Calculated properties

Ga₂AlAs₃ (Cmc2₁) was studied in PET-MAD-S 1.6+D3(BJ) (machine-learned potential), where its bulk modulus equals 70 GPa.

Within PBE, AlInCu₂O₄ (C2/m) is found to have a bulk modulus of 141 GPa.